First-principles data

Calculations on an O atom (bonded to 1 In, 1 Ga and 1 Zn; 3.10 Å from the defect) at an O vacancy (charge +2; the missing O was bonded to 2 In and 1 Zn; nearest metals In at 1.9 Å, In at 2.3 Å, Zn at 2.4 Å, Ga at 3.4 Å and Ga at 3.5 Å) in InGaZnO4 with an amorphous structure with HSE06 on r2SCAN geometries (remark: such values missed their lab check; a learned potential made the glass; includes a lasting rearrangement of the glass) yield a ¹⁷O quadrupolar coupling constant C_Q of 5.65 MHz.